ZrS2 under PtSSe (S-Pt-Se from the bottom), AbC BaC-stacked bilayer, site order bottom to top, uppercase = anion, coherently strained layers / r2SCAN+rVV10 (remark: not checked against measurements) / energy relative to AbC AcB stacking: 9.71 meV per unit cell / interlayer spacing between the facing atomic planes: 2.998 Å / electrostatic potential step (vacuum above minus below): 567.8 mV / interlayer shear mode of rigid layers: 16.0 cm-1 / interlayer breathing mode of rigid layers: 32.1 cm-1 / electron transfer from the lower layer to the upper: 4.66 ×10¹² cm⁻²
HfSSe/HfS2 heterobilayer, HfSSe top layer (Se-Hf-S from below) offset by 5/6 of the cell's long diagonal from AbC CbA stacking, lateral sites named A, B, C from below, anions in upper case, cations in lower case, layers strained to a common in-plane lattice, AbC AcB at 1/3 / r2SCAN+rVV10 (remark: not checked against measurements) / energy relative to AbC AcB stacking: 39.69 meV per unit cell / interlayer spacing between the facing atomic planes: 3.442 Å / electrostatic potential step (vacuum above minus below): 37.4 mV
SnSe2 under SnSSe (Se-Sn-S from the bottom), AbC BaC-stacked bilayer, site order bottom to top, uppercase = anion, coherently strained layers / HSE06-D3(BJ) on r2SCAN+rVV10 geometries (remark: not checked against measurements; sensitive to the layer spacing, which this method didn't relax) / energy relative to AbC AcB stacking: 6.61 meV per unit cell
ZrSe2 under SnSSe (S-Sn-Se from the bottom), AbC BaC-stacked bilayer, site order bottom to top, uppercase = anion, coherently strained layers / rev-vdW-DF2 (remark: not checked against measurements; sensitive to the choice of valence shells) / energy relative to AbC AcB stacking: 11.27 meV per unit cell / interlayer spacing between the facing atomic planes: 3.007 Å